Calculations on a surface Si atom (bonded to 3 Co and 3 Si, and to O of the adsorbate; 0.1 Å below the adsorbate-free surface's top heavy atom) beside intact adsorbed H2O on adsorbate-free CoSi2(111) cut to expose an intact Si-Co-Si sandwich layer (coverage 0.91 per nm²) with r2SCAN+rVV10 yield a min. Si-Co bond distance of 2.25 Å, a length of the longest silicon–cobalt bond of 2.26 Å, a minimum Si–Si bond length of 2.55 Å, a longest Si–Si bond of 2.58 Å and a surface–adsorbate Si–O bond length of 1.99 Å.